First-principles data

Zr3CP (Cmcm) by HSE06 => calculated electronic band gap 0.00 eV
Ir3Ta (R-3m) by r2SCAN => density of states N(E) averaged over approximately EF ± 0.4 eV 0.364 states/eV per atom
Ir2Ca3B (C2/c) by r²SCAN+SOC => density of states N(E) averaged over approximately EF ± 0.4 eV 0.442 states/eV per atom
InZr3N2 (P63/mmc), S_N center, sublattice concentration 1/12 by HSE06 => substitution energy E_sub 1.33 eV
Pt9TaHf2 (P4/mmm), neutral V_Pt center (site 2 of 4), 24-atom supercell, referenced to the pure elements by PBEsol => E_form 2.09 eV
Al4Y5La (101) surface (P4/mmm), 10.5 Å thick layer by optB88-vdW (remark: doubtful: it includes the strain energy of another functional's geometry) => E_surf 1.30 J/m²
AlNiRu2Ti2 (P3m1), neutral V_Ru center (next to 2 Al, 3 Ni, 3 Ru and 6 Ti), 36 atoms per supercell by r²SCAN+rVV10 => density of states N(E) averaged over approximately EF ± 0.4 eV 0.692 states/eV per atom
AgTi2ZrN (P4/mmm) by PBEsol => bulk modulus K 172 GPa